When layered hexagonal AlN alloyed with Cr (25% of the cation sublattice), flat layers imposed (stress-free, Al36Cr12N48 SQS supercell, one configuration) is calculated with DFT-r2SCAN (remark: not checked against measurements; an electronic state is unsure), the lattice constant a is 3.344 Å and the c is 4.126 Å. We ran DFT-r2SCAN on body-centred cubic molybdenum (211) surface carrying one silicon adatom per surface cell (146 Å² surface supercell) and found that its mean Mo-Si bond length between added atoms and substrate is 2.75 Å. We ran CCSD(T)//ωB97X-D3(BJ) on the gas-phase dissociative ionization e⁻ + GeMe2(OMe) → GeMe2 + OCH3⁺ (rearranged) + 2 e⁻ (remark: not checked against measurements; a structure keeps a stray imaginary mode) and found that its reaction threshold energy from thermochemistry at 0 K is 9.87 eV. We ran DFT-r2SCAN on an O atom (bonded to 1 In, 1 Ga and 1 Zn; 3.68 Å from the defect) at an O vacancy holding two H (charge 0; as two H on metals; the missing O was bonded to 2 In and 2 Ga; nearest metals Ga at 1.7 Å, Ga at 2.2 Å, In at 2.4 Å, In at 2.4 Å and Zn at 3.6 Å) in a-In–Ga–Zn–O with cation ratio In:Ga:Zn = 4:2:3 (remark: not checked against measurements; a learned potential made the glass; with the core hole its sign may differ) and found that its initial-state oxygen 1s core-electron binding energy minus its mean value in the film without defects is -0.15 eV and its initial-state ΔBE(O 1s) vs. the same atom without the defect is -0.02 eV. When the ligand transfer F* + Si(CH3)3(NMe2) → NMe2* + SiF(CH3)3, which hands NMe2 to a top Al atom (originally bonded to 3 O and 3 F) on fluorinated α-Al2O3(0001), with 15.3 F per nm² (1.37 nm² cell) is calculated with ωB97M-V//r²SCAN+rVV10 (remark: r2SCAN+rVV10 missed its lab check on barriers; a higher saddle may lie on the way; a surface atom is also pulled from its site; the product has a lower form), the maximum energy climb along the path through desorption, from any state to a later one is 2.87 eV. When F⁺ fragment ion production via e⁻ + TaH2F2 → TaH2F + F⁺ + 2e⁻ in the gas phase is calculated with PBE0-D3(BJ)//ωB97X-D3(BJ) (remark: not checked against measurements), the reaction threshold energy from thermochemistry at 0 K is 23.95 eV. When (cyclopentadienyl)trimethoxohafnium adsorbed on a full inhibitor layer of aniline (bound by aniline → C6H6N* + ½ H2; 1.9 per nm²), less one molecule per cell, on bare Ru(0001) slab (supercell area 1.57 nm², p_gas = 10 Pa) is calculated with transition-state theory on rev-vdW-DF2//r²SCAN+rVV10 (remark: not checked against measurements; with estimated vibrations), the log10 θeq of the intact molecule at 250 °C, neglecting reactions is -5.0. When the etch step F2(g) → F (on a further Si) + F (on its neighbour Si and a further Si), with the surface's Si-Si parted (the first reaction of F2 near the Si-Si back bond of (*Si)2SiF2; once the site has reacted with 1 F2) on Si(111), with one F on each top Si atom (1.15 nm² cell) is calculated with transition-state theory on r²SCAN+rVV10 (remark: this method missed its lab check on barriers; a lower path may exist; an adsorbed atom starts beneath the surface; another bond may react more easily), the log10 of the gas-surface reaction rate per open site in s⁻¹ at 1 Torr and 25 °C, gas phase as the initial state is 2.3, the log10 of the gas-surface reaction rate per open site in s⁻¹ at 1 Torr and 250 °C, gas phase as the initial state is 2.8, the log10 of the gas-surface reaction rate per open site in s⁻¹ at 1 Torr and 600 °C, gas phase as the initial state is 3.3 and the log10 k (k in s⁻¹) at 25 °C, starting from the adsorbed state is 9.7. When the reaction Hf(NMe2)4 → HfC8H24N4(H)* (in which the surface's O-H bond parts, with what it took from the surface in brackets; Hf(NMe2)4 = tetrakis(dimethylamido)hafnium) at a full inhibitor layer of CF3COOH (bound by CF3COOH + OH* → C2O2F3* + H2O; 4.2 per nm²), less one molecule per cell, on amorphous HfO2 with 6.7 OH per nm² (1.19 nm² cell, gas at 10 Pa) is calculated with transition-state theory on optB88-vdW//r²SCAN+rVV10 (remark: not checked against measurements; from a constrained structure, not a true saddle; one patch of a glass that a learned potential made; with estimated vibrations), the log k (base 10, k in s⁻¹) for the surface reaction from the adsorbed state at 250 °C is 8.8. When the (P(Si) + P(Si)) complex in β-Si3N4 in P6_3/m (charge +1, spin 1/2, about C1 symmetry, nucleus: Si with 4 N at 1.72 to 1.73 Å, 2.89 Å from the atom with the most spin) is calculated with PBEsol on HSE06 geometries (remark: this charge is never the stable one), the spin density integrated over the atom's Voronoi cell is 0.034 electrons. When R3c Li0.841Na0.159NbO3 with a 180° domain wall on (11-20) (the Y wall, one random arrangement of 220 sites) is calculated with r²SCAN+rVV10 (remark: not checked against measurements), the domain wall formation energy per unit area is 161 mJ/m² and the average activation energy per unit wall area for moving a flat domain wall by one step is 32 mJ/m². When tricarbonyl(trimethylenemethane)ruthenium adsorbed on a full inhibitor layer of benzoic acid (bound by PhCOOH + OH* → C7H5O2* + H2O; 0.7 per nm²) on SiOCH model surface of methylated a-SiO2 (2.8 Si-CH3/nm², 1.4 OH/nm²) (cell footprint 1.45 nm²) is calculated with ωB97M-V//r²SCAN+rVV10 (remark: not checked against measurements; one patch of a glass that a learned potential made; the slab may have a lower form), the E_ads of the molecule (negative = bound) is -0.65 eV.